La2 O3 S1 Zn1 (R3m) by r²SCAN -> net magnetic moment μ 0.00 μ_B/atom
Ga4 In2 Ir5 (I4/mmm), (001) surface plane by r²SCAN -> E_vac − EF 4.82 eV
Si: the Si(001) surface with 4 O and 1 H added, structure 1a9022 by PBEsol -> energy change from the start 1.09 eV
Ni2PdSb3Te (P3m1) by r²SCAN -> mass per unit volume 8.34 g/cm3, E_hull (compound itself excluded from the hull) 47 meV per atom, cohesion energy 3.59 eV atom⁻¹, electronic density of states at the Fermi level N(EF) 0.49 per eV per atom